First-principles data

At the r2SCAN meta-GGA level, MgAs2O6 (P-31m) (-1.6% uniaxial strain along [11-20]) shows a lowest optical phonon at the zone centre (negative if imaginary) of 196.3 cm⁻¹. At the r2SCAN+rVV10 level, MnC2N2SeS (Cm) (remark: not the ground state; doubtful) shows a hole mass (harmonic mean over directions) of 3.373 m_e.